Formula  Symmetry  System  Functional  Energy of substitution [eV]
lithium hexafluoroantimonate (LiSbF<sub>6</sub>)  R-3  Zn on the Li site, 1 in 4  r2SCAN+D4  3.73